r2SCAN meta-GGA gives trigonal NiCdIO$_{6}$ [P$\bar{3}$1c] an electrons per atom (filled shells, O 2p) of 5.0 and a band centre from the valence band top (filled shells, O 2p) of -3.65 eV.

r2SCAN meta-GGA gives Ti2NbRh5 [Pbam] an electrons per atom (filled shells, Ti 3d) of 2.7, a band centre from the Fermi level (filled shells, Ti 3d) of -2.81 eV, an electrons per atom (filled shells, Nb 4d) of 4.0, a band centre from the Fermi level (filled shells, Nb 4d) of -3.71 eV, an electrons per atom (filled shells, Rh 4d) of 8.3 and a band centre from the Fermi level (filled shells, Rh 4d) of -3.24 eV.

r2SCAN+rVV10 predicts that monoclinic C$_{10}$H$_{12}$N$_{2}$O$_{5}$ [P2$_{1}$] has an electrons per atom (filled shells, C 2p) of 2.5, a band centre from the valence band top (filled shells, C 2p) of -5.25 eV, an electrons per atom (filled shells, H 1s) of 0.6, a band centre from the valence band top (filled shells, H 1s) of -5.25 eV, an electrons per atom (filled shells, O 2p) of 4.6 and a band centre from the valence band top (filled shells, O 2p) of -3.46 eV.

r2SCAN meta-GGA gives monoclinic GaBi$_{2}$O$_{5}$ [C2/c] an electrons per atom (filled shells, Bi 6s) of 1.6, a band centre from the Fermi level (filled shells, Bi 6s) of -8.79 eV, an electrons per atom (filled shells, Bi 6p) of 1.2, a band centre from the Fermi level (filled shells, Bi 6p) of -4.39 eV, an electrons per atom (filled shells, Ga 4s) of 0.5 and a band centre from the Fermi level (filled shells, Ga 4s) of -6.20 eV.

r2SCAN meta-GGA predicts that rhombohedral AgY$_{3}$Ca$_{3}$S$_{8}$ [R$\bar{3}$m] has an electrons per atom (filled shells, Ag 4d) of 9.9, a band centre from the valence band top (filled shells, Ag 4d) of -2.94 eV, an electrons per atom (filled shells, Y 4d) of 1.8, an electrons per atom (filled shells, S 3p) of 5.0 and a band centre from the valence band top (filled shells, S 3p) of -3.24 eV.

r2SCAN meta-GGA predicts that YVPd6 [P4/mmm] has an electrons per atom (filled shells, Y 4d) of 2.0, a band centre from the Fermi level (filled shells, Y 4d) of -2.94 eV, an electrons per atom (filled shells, V 3d) of 3.6, a band centre from the Fermi level (filled shells, V 3d) of -1.98 eV, an electrons per atom (filled shells, Pd 4d) of 9.3 and a band centre from the Fermi level (filled shells, Pd 4d) of -2.89 eV.

r2SCAN+U gives triclinic VTiO$_{3}$ [P1] an electrons per atom (filled shells, Ti 3d) of 2.0, a band centre from the valence band top (filled shells, Ti 3d) of -5.55 eV, an electrons per atom (filled shells, V 3d) of 3.4, a band centre from the valence band top (filled shells, V 3d) of -1.70 eV, an electrons per atom (filled shells, O 2p) of 5.0 and a band centre from the valence band top (filled shells, O 2p) of -5.41 eV.

r2SCAN meta-GGA gives Ba3Au3In8 [Immm] an electrons per atom (filled shells, Ba 5p) of 6.0, a band centre from the Fermi level (filled shells, Ba 5p) of -13.99 eV, an electrons per atom (filled shells, Au 5d) of 9.7, a band centre from the Fermi level (filled shells, Au 5d) of -4.81 eV, an electrons per atom (filled shells, In 5s) of 1.3 and a band centre from the Fermi level (filled shells, In 5s) of -5.60 eV.

r2SCAN meta-GGA gives monoclinic HfInF$_{5}$ [P2$_{1}$/c] an electrons per atom (filled shells, In 5s) of 1.8, a band centre from the valence band top (filled shells, In 5s) of -1.18 eV, an electrons per atom (filled shells, In 5p) of 0.5, a band centre from the valence band top (filled shells, In 5p) of -3.63 eV, an electrons per atom (filled shells, Hf 5d) of 1.4 and a band centre from the valence band top (filled shells, Hf 5d) of -5.71 eV.

r2SCAN+U+rVV10 gives monoclinic CrFe$_{2}$Cl$_{8}$ [Cm] an electrons per atom (filled shells, Fe 3d) of 6.0, a band centre from the valence band top (filled shells, Fe 3d) of -5.12 eV, an electrons per atom (filled shells, Cr 3d) of 4.5, a band centre from the valence band top (filled shells, Cr 3d) of -3.23 eV, an electrons per atom (filled shells, Cl 3p) of 5.5 and a band centre from the valence band top (filled shells, Cl 3p) of -3.01 eV.

r2SCAN meta-GGA gives TlAgMg2F6 [Fm-3m] an electrons per atom (filled shells, F 2p) of 5.8 and a band centre from the valence band top (filled shells, F 2p) of -3.74 eV.

r2SCAN meta-GGA gives DyPt2Ge2 [I4/mmm] an electrons per atom (filled shells, Dy 5d) of 2.0, a band centre from the Fermi level (filled shells, Dy 5d) of -2.89 eV, an electrons per atom (filled shells, Pt 5d) of 9.0, a band centre from the Fermi level (filled shells, Pt 5d) of -3.92 eV, an electrons per atom (filled shells, Ge 4s) of 1.3 and a band centre from the Fermi level (filled shells, Ge 4s) of -9.87 eV.

r2SCAN meta-GGA gives trigonal Ti$_{6}$ON$_{2}$ [P$\bar{3}$1m] an electrons per atom (filled shells, Ti 3d) of 2.7, a band centre from the Fermi level (filled shells, Ti 3d) of -1.76 eV, an electrons per atom (filled shells, O 2p) of 4.9, a band centre from the Fermi level (filled shells, O 2p) of -7.35 eV, an electrons per atom (filled shells, N 2p) of 4.2 and a band centre from the Fermi level (filled shells, N 2p) of -5.20 eV.

r2SCAN meta-GGA gives Sc6SnGe2Te3 [C2/m] an electrons per atom (filled shells, Te 5p) of 4.7 and a band centre from the Fermi level (filled shells, Te 5p) of -3.59 eV.

r2SCAN meta-GGA predicts that Y3AgGa12 [P4/mmm] has an electrons per atom (filled shells, Y 4d) of 2.4, a band centre from the Fermi level (filled shells, Y 4d) of -2.66 eV, an electrons per atom (filled shells, Ag 4d) of 9.7, a band centre from the Fermi level (filled shells, Ag 4d) of -5.52 eV, an electrons per atom (filled shells, Ga 4s) of 1.1 and a band centre from the Fermi level (filled shells, Ga 4s) of -6.01 eV.

r2SCAN meta-GGA predicts that tetragonal InHf$_{2}$ScN [P4/mmm] has an electrons per atom (filled shells, In 5p) of 2.5, a band centre from the Fermi level (filled shells, In 5p) of -2.90 eV, an electrons per atom (filled shells, N 2p) of 4.1 and a band centre from the Fermi level (filled shells, N 2p) of -5.41 eV.

r2SCAN+rVV10 gives C14H12CoN8 [P-1] an electrons per atom (filled shells, H 1s) of 0.7 and a band centre from the valence band top (filled shells, H 1s) of -6.29 eV.

r2SCAN meta-GGA predicts that orthorhombic YBO$_{3}$ [Pnma] has an electrons per atom (filled shells, Y 4d) of 1.1, a band centre from the valence band top (filled shells, Y 4d) of -3.17 eV, an electrons per atom (filled shells, B 2p) of 1.0, a band centre from the valence band top (filled shells, B 2p) of -4.39 eV, an electrons per atom (filled shells, O 2p) of 4.9 and a band centre from the valence band top (filled shells, O 2p) of -2.67 eV.

r2SCAN meta-GGA gives orthorhombic RhV$_{2}$Nb$_{3}$ [Cmmm] an electrons per atom (filled shells, Nb 4d) of 4.3, a band centre from the Fermi level (filled shells, Nb 4d) of -2.20 eV, an electrons per atom (filled shells, V 3d) of 3.9, a band centre from the Fermi level (filled shells, V 3d) of -1.36 eV, an electrons per atom (filled shells, Rh 4d) of 8.2 and a band centre from the Fermi level (filled shells, Rh 4d) of -3.58 eV.

r2SCAN+rVV10 gives monoclinic C$_{19}$H$_{18}$O$_{3}$ [Cc] an electrons per atom (filled shells, C 2p) of 2.8, a band centre from the valence band top (filled shells, C 2p) of -5.39 eV, an electrons per atom (filled shells, H 1s) of 0.7, a band centre from the valence band top (filled shells, H 1s) of -5.98 eV, an electrons per atom (filled shells, O 2p) of 4.2 and a band centre from the valence band top (filled shells, O 2p) of -5.00 eV.

r2SCAN+rVV10 predicts that rhombohedral Bi$_{2}$AuAs [R$\bar{3}$m] has an electrons per atom (filled shells, Au 5d) of 9.6, a band centre from the Fermi level (filled shells, Au 5d) of -4.82 eV, an electrons per atom (filled shells, Bi 6s) of 1.9, a band centre from the Fermi level (filled shells, Bi 6s) of -10.98 eV, an electrons per atom (filled shells, Bi 6p) of 3.0 and a band centre from the Fermi level (filled shells, Bi 6p) of -3.39 eV.

r2SCAN meta-GGA gives monoclinic double perovskite NbInSr$_{2}$O$_{6}$ an electrons per atom (filled shells, O 2p) of 5.1 and a band centre from the valence band top (filled shells, O 2p) of -1.61 eV.

r2SCAN meta-GGA predicts that tetragonal SnAl$_{3}$Cu$_{4}$La$_{2}$ [P$\bar{4}$m2] has an electrons per atom (filled shells, La 5d) of 2.3, a band centre from the Fermi level (filled shells, La 5d) of -2.11 eV, an electrons per atom (filled shells, La 4f) of 0.1, a band centre from the Fermi level (filled shells, La 4f) of -1.73 eV, an electrons per atom (filled shells, Cu 3d) of 9.7 and a band centre from the Fermi level (filled shells, Cu 3d) of -3.32 eV.

r2SCAN meta-GGA predicts that hexagonal GaNbCo$_{2}$ [P6$_{3}$/mmc] has an electrons per atom (filled shells, Ga 4p) of 2.6 and a band centre from the Fermi level (filled shells, Ga 4p) of -3.28 eV.

r2SCAN meta-GGA predicts that monoclinic PdLaCsO$_{3}$ [C2/m] has an electrons per atom (filled shells, Pd 4d) of 8.6, a band centre from the valence band top (filled shells, Pd 4d) of -2.55 eV, an electrons per atom (filled shells, O 2p) of 4.9 and a band centre from the valence band top (filled shells, O 2p) of -2.73 eV.

r2SCAN meta-GGA predicts that cubic Sc$_{2}$AgS$_{4}$ [Fd$\bar{3}$m] has an electrons per atom (filled shells, Ag 4d) of 9.7, a band centre from the Fermi level (filled shells, Ag 4d) of -3.18 eV, an electrons per atom (filled shells, Sc 3d) of 1.6, an electrons per atom (filled shells, S 3p) of 4.8 and a band centre from the Fermi level (filled shells, S 3p) of -2.10 eV.

r2SCAN meta-GGA predicts that MgRh4Zn2Sn [R-3m] has an electrons per atom (filled shells, Sn 5p) of 2.8 and a band centre from the Fermi level (filled shells, Sn 5p) of -4.17 eV.

r2SCAN+rVV10 predicts that Bi2O2(C4O4) [C2/m] has an electrons per atom (filled shells, O 2p) of 4.8 and a band centre from the valence band top (filled shells, O 2p) of -4.24 eV.

r2SCAN meta-GGA predicts that monoclinic Pa$_{6}$C$_{5}$H [C2/m] has an electrons per atom (filled shells, Pa 6d) of 2.7, an electrons per atom (filled shells, Pa 5f) of 1.5, a band centre from the Fermi level (filled shells, Pa 5f) of -1.48 eV, an electrons per atom (filled shells, C 2p) of 2.9, a band centre from the Fermi level (filled shells, C 2p) of -2.50 eV and an electrons per atom (filled shells, H 1s) of 1.0.

r2SCAN meta-GGA gives monoclinic Ga$_{2}$Ni$_{4}$Y$_{2}$Ca [C2/m] an electrons per atom (filled shells, Ga 4p) of 2.8 and a band centre from the Fermi level (filled shells, Ga 4p) of -2.79 eV.

r2SCAN+rVV10 gives triclinic C$_{12}$H$_{12}$Cl$_{2}$N$_{2}$O$_{4}$S [P$\bar{1}$] an electrons per atom (filled shells, C 2p) of 2.7, a band centre from the valence band top (filled shells, C 2p) of -4.81 eV, an electrons per atom (filled shells, H 1s) of 0.6, a band centre from the valence band top (filled shells, H 1s) of -6.51 eV, an electrons per atom (filled shells, O 2p) of 4.9 and a band centre from the valence band top (filled shells, O 2p) of -2.56 eV.

r2SCAN meta-GGA predicts that monoclinic ZnPtY$_{2}$ [P2$_{1}$/m] has an electrons per atom (filled shells, Y 4d) of 2.2, a band centre from the Fermi level (filled shells, Y 4d) of -2.06 eV, an electrons per atom (filled shells, Pt 5d) of 9.0, a band centre from the Fermi level (filled shells, Pt 5d) of -3.55 eV, an electrons per atom (filled shells, Zn 3d) of 9.9 and a band centre from the Fermi level (filled shells, Zn 3d) of -7.41 eV.